crystal, case, method, remark, result
cluster of 6 Ti atoms on α-cristobalite SiO2(101) terminated by 2.4 OSi(CH3)3 and 2.4 OH groups per square nanometer, "lowest-energy structure found, unreacted with the surface", rev-vdW-DF2, "the same calculation in r2SCAN+rVV10 missed its lab check; may include a change of the surface itself; an atom lies within the surface; includes the cost of raising sunken adatoms to the surface; a much lower form may have been missed; rests on an intact structure that is metastable against reacting with the surface; the flat form may be barely stable, or a saddle; the heaped form may be barely stable, or a saddle; the flat form isn't level", binding energy per atom relative to isolated adatoms (positive = bound) 2.30 eV
monoclinic HfO2, "vacancy-vacancy pair (V_O–V_Hf), O site type: 3 × Hf at mean 2.08 Å, spin polarization 2 μB at q = +2 and 1 μB at q = +1", DD-r²SCAN, such values missed their lab check, "accepting-mode phonon energy ħΩ for charge state +2, along the +2/+1 configuration coordinate 29 meV; Franck–Condon relaxation energy in charge state +1 after a vertical transition from charge state +2 1.54 eV; Huang–Rhys factor in charge state +1, starting from the geometry of charge state +2 41; accepting-mode phonon energy ħΩ for charge state +1, along the +2/+1 configuration coordinate 33 meV; PL FWHM (0 K, electron capture, initial charge +2) 0.60 eV"